Calculated properties

Compound, Space group, Case, Method, N(E) within ~0.2 eV of EF [states/eV per atom]
Sc2PtZn, Fm-3m, "(110) surface, 6.9 Å film", DFT-LDA, 0.892